Simulation summary

1. aqueous [Cu(C10H8N2)(H2O)4]²⁺, octahedral, doublet, ligand bound by 2 ring N; ligand, in any protonation state: 2,2′-bipyridine: B3LYP-D4/C-PCM with 12 explicit outer waters average Cu–N bond distance to the ligand ring 2.015 angstrom, mean Cu–O(H2O) bond length 2.252 angstrom, H-bond count with outer waters (solute as donor) 7, nHB accepted from outer-shell waters 3